When tetragonal Na2ClF [P4/mmm, No. 123] is calculated with r2SCANh, the calculated energy gap is 6.80 eV. We ran PET-OMAD-S (machine-learned potential) on monoclinic Sn3Sb2Te6 [C2/m, No. 12] (under biaxial strain of +1.5% in the (010) plane, other dimensions fixed) and found that its strain energy is 4.256 meV/atom and its average of the two in-plane principal stresses (tension taken as positive) is 1.379 GPa. When rhombohedral Mg2SnSiO6 [R3, No. 146] is calculated with GGA-PBE, the cell length a is 5.086 Å, the c-axis length is 13.78 Å, the crystallographic density Dx is 4.702 g cm⁻³, the average nearest-neighbor distance is 1.898 Å, the minimum first-shell distance around O is 1.794 Å and the distance from oxygen to the furthest atom in its first coordination sphere is 2.172 Å. We ran GGA-PBE on trigonal Li2PbMgP2O8 [P-3, No. 147] (uniaxial strain ε = +1.6% along [11-20]) (remark: doubtful) and found that its hole conductivity effective mass (directional harmonic mean) is 4.175 m_e.